Simulation summary

Compound, Symmetry, System, Method, Remark, Result, expt.
Zr3La4O12, "R-3, no. 148", -, DFT-PBEsol, -, D_calc 6.606 g/cm^3; nearest-neighbor distance averaged over all atoms 2.139 Å; length of lattice vector a 5.805 Å; lattice parameter c 26.39 Å; average Zr-site bond length (6 nearest neighbors) 2.100 Å, -
GaIn2P3, "P3m1, no. 156", -, DFT-r2SCAN, -, calculated bandgap energy 0.94 eV, -
CoTi2O4, Fd-3m, -, DFT-PBEsol, -, density of states within about 0.4 eV of the Fermi energy 0.701 states/eV per atom; spin polarisation in the vicinity of the Fermi level -56.71 %; maximum atom-resolved spin moment 2.099 μB, -
NiPt2Co, "Cm, no. 8", uniaxial strain ε = -1.5% along [100], EAM (force field), -, "total energy per atom referenced to zero strain 1.734 meV per atom; uniaxial stress (+ tensile, − compressive) -2.915 GPa", -
PdPtSi2, "Cc, no. 9", -, PET-OMat-S (machine-learned potential), -, bulk modulus B0 159 GPa, -
Ca5OS4, "I4/mmm, no. 139", -, DFT (LDA), -, volume per atom 20.4 A^3/atom, -
OsS2, Pnnm, -, DFT-PBE, doubtful: the gap is so narrow that the bands may be crossed or inverted, calculated bandgap energy 0.14 eV, "OsS2 (Pa-3): optical gap = 2.0 eV (300 K, direct)"
ordered Cd0.25Zn0.75S, "P3m1, no. 156", -, Stillinger-Weber (force field), -, bulk modulus B0 81 GPa, -